HSE06, on the structure from r2SCAN+rVV10, of the electrons alone, at long wavelengths gives α-K₂ZnBr₄ a birefringence in HSE06 of 0.007 and a refractive index in HSE06 of 1.665.